Simulation summary

Ir4RhAl5 (P4/mmm), (110) surface, 6.3 Å film by r2SCAN meta-GGA → surface energy 2.17 J/m²
Mg2Zn3S2O3 (P1) by HSE06 hybrid DFT → mean interatomic distance between sulfur and its 4 nearest neighbouring atoms 2.355 angstrom
HfSn2GeO8 (Cmmm, no. 65) by MACE-MPA-0 (machine-learned potential) (remark: without LO-TO splitting) → highest Γ-point phonon frequency 748 cm⁻¹
YInS3 (Cm, no. 8) by HSE06+D3 → unit-cell edge length a 6.929 angstrom, unit-cell parameter b 3.998 angstrom, lattice parameter c 9.214 angstrom, volumetric mass density 3.902 g/cm3, nearest-neighbor distance averaged over all atoms 2.517 angstrom, average nearest-neighbor distance for sulfur atoms 2.516 angstrom
NaTmS2O8 (P21/m), (010) surface, 10.3 Å film by HISS → ionization energy 9.46 eV
Ca6Zn5Sn (Immm, no. 71) by DFT-LDA → enthalpy of formation -0.29 eV per atom
CaAu4Al8Si (P4mm, no. 99), neutral Au(Al) center (site 1 of 4), 28-atom supercell, elemental reference states by SevenNet-0 (machine-learned potential) → formation energy -0.35 eV
Ca7Pd2Au2 (Imm2) by HSE06 hybrid DFT → theoretical electronic band gap 0.00 eV
post-perovskite NaCoF3, (110) surface plane, slab thickness = 8.5 Å by MACE-MPA-0 (machine-learned potential) → surface energy 0.60 J/m²
ordered In0.5Ga0.5P (Cmmm, no. 65) by BEEF-vdW → average volume per atom 25.0 Å³/atom
vanadium(IV) oxide(R), Ag(V) center, on 1 of 8 sublattice sites by HSE06 hybrid DFT → total spin magnetic moment of the cell 4 μ_B, largest on-site spin moment 0.889 μ_B
Rb2NaLaF6 (I4/m), (100) surface, 12.7 Å film by DFT (PBEsol) → theoretical Eg^dir 4.735 eV
Ga3P2As (Pmn21, no. 31), neutral v(Ga) center (next to 1 As and 3 P), 24-atom supercell, elemental reference states by r2SCAN-L (remark: doubtful: it includes the strain energy of another functional's geometry) → formation energy 4.07 eV
Rh4NiZnIn2 (P4/mmm, no. 123), Hg(Zn) center, on 1 of 4 sublattice sites by r2SCAN meta-GGA → substitutional energy 1.29 eV
TiTa2AlC2 (P63/mmc), Sn substituting for Al, 1 in 8 by HISS → density of states N(E) averaged over approximately EF ± 0.4 eV 0.231 states/eV per atom
LiRuO3 (C2/m), neutral O vacancy (site 2 of 2), 30-atom cell by DFT (PBEsol) → density of states N(E) averaged over approximately EF ± 0.4 eV 0.468 states/eV per atom
Y3MoC3 (Cmcm, no. 63), neutral v(Y) center (site 2 of 2), 28-atom supercell, elemental reference states by r2SCAN meta-GGA → formation energy 5.09 eV
LiSr2AgO4 (P4/mmm, no. 123), neutral v(Ag) center, 32-atom supercell by HSE06 hybrid DFT (remark: doubtful) → theoretical largest gap near EF 1.105 eV
NbIr2 (I41/amd, no. 141) by PET-OMat-S (machine-learned potential) (remark: without LO-TO splitting) → highest Γ-point phonon frequency 255 cm⁻¹
Zr3Ti3Ir2 (R32) by rSCAN (remark: doubtful: it includes the strain energy of another functional's geometry) → alloy formation enthalpy from the Pm-3n parent compounds Ti3Ir and Zr3Ir 34.66 meV per atom
Ba5Au2O8 (I4/mmm, no. 139), neutral O(i) center, 30-atom supercell by r2SCAN+SOC (remark: doubtful: the moment doesn't fit the electron count, so bands are partly filled on this k-mesh) → total spin magnetic moment of the cell 1.528 μ_B, largest on-site spin moment 0.666 μ_B, max. abs. orbital moment on a single atom 0.010 μ_B
SnS (stannous sulfide) (P4/nmm, no. 129), (001) surface plane, slab thickness = 17.2 Å by DFT-LDA → ionization energy 4.46 eV [experiment: SnS (Pnma): ionisation energy 4.71 eV (single crystal, 300 K, XPS)]
monoclinic aluminum orthoniobate (C2/m, no. 12), Ta(Al) center, on 1 of 6 sublattice sites by DFT (PBEsol) → substitutional energy 2.53 eV
ordered Cd0.25Hg0.25Zn0.5Se (P1, no. 1), neutral Cd(Hg) center, 32-atom supercell, elemental reference states by DFT-LDA (remark: doubtful: it includes the strain energy of another functional's geometry) → formation energy -0.65 eV